First-principles data

Q: What does N12 give for a neutral Hf vacancy (8-fold site) in a sheet of Hf3Se2 (20-atom cell, Hf-rich)?
A: The formation energy is 2.20 eV.

Task: estimate the SG4 result for a neutral gold vacancy in CuAuPtTi in I-4m2 (relative to the pure elements, supercell of 32 atoms) (remark: doubtful: it includes the strain energy of another functional's geometry).
Answer: formation energy 1.88 eV

Q: What does r²SCAN give for a neutral niobium antisite on the gold site in Au2Nb in I4/mmm (supercell size: 27 atoms, chemical potential limit: Nb-rich)?
A: The formation energy is -0.10 eV.

Task: estimate the PET-OMat-S (machine-learned potential) result for neutral hydrogen in an interstitial position in TiZr3N4 in I4/mmm (relative to the pure elements, supercell of 32 atoms).
Answer: formation energy 1.53 eV